## a shorted capacitor of wurtzite Al0.67Sc0.33N (0001) between Mo(110) electrodes, 8 cation planes thick, ordered alloy with zigzag chains of the rarer cation, bcc Mo strained to fit the film, abrupt single-domain model, with 1/3 N removed and 1/3 O added for each outermost cation at its top interface, polarized away from the top interface, at the interface that the polarization points away from
r2SCAN+rVV10 results
remark: not checked against measurements
distance from the film's outermost cations to the electrode's first plane: 2.66 Å
buckling of the electrode's first plane: 0.45 Å
Bader charge of the nearer half of the electrode: 1.85 e/nm²
mean Bader charge of the film's outermost N: -2.04 e
mean Bader charge of the film's outermost O: -1.62 e
greatest height of the film's N beyond its outermost cations: 0.85 Å

## polar Pca2_1 Hf₀.₅Zr₀.₅O₂(001) slab between two TaC(110) electrodes held at the same potential, 8 cation planes thick, ordered alloy, rock-salt TaC strained to fit the film, abrupt single-domain model, polarization counted from cubic fluorite, at the interface that the polarization points away from
r2SCAN+rVV10 results
remark: not checked against measurements; the film reconstructed here
distance from the film's outermost cations to the electrode's first plane: 2.52 Å
buckling of the electrode's first plane: 0.36 Å
Bader charge of the nearer half of the electrode: 2.17 e/nm²
mean Bader charge of the film's outermost O: -1.33 e
greatest height of the film's O beyond its outermost cations: 1.24 Å

## short-circuited Pt/BaTiO₃/Pt heterostructure (tetragonal P4mm film, all layers (001)-oriented), 17 cation planes thick, ending in BaO, fcc Pt strained to fit the film, abrupt single-domain model, with Pb in place of all the outermost cations at its top interface, polarized away from the top interface, at the interface that the polarization points toward
r2SCAN+rVV10 results
remark: not checked against measurements
distance from the film's outermost cations to the electrode's first plane: 3.13 Å
buckling of the electrode's first plane: 0.05 Å
Bader charge of the nearer half of the electrode: -1.69 e/nm²
mean Bader charge of the film's outermost O: -1.23 e
greatest height of the film's O beyond its outermost cations: -0.17 Å

## wurtzite-phase ZnO (0001) layer between two grounded Ti (0001) contacts, 8 cation planes thick, hcp Ti strained to fit the film, single domain, at the interface that the polarization points toward
r2SCAN+rVV10 results
remark: not checked against measurements; an electrode reconstructed; an interface reacted; the film reconstructed here
distance from the film's outermost cations to the electrode's first plane: 2.77 Å
buckling of the electrode's first plane: 1.87 Å
Bader charge of the nearer half of the electrode: 17.78 e/nm²
mean Bader charge of the film's outermost O: -1.39 e
greatest height of the film's O beyond its outermost cations: 2.94 Å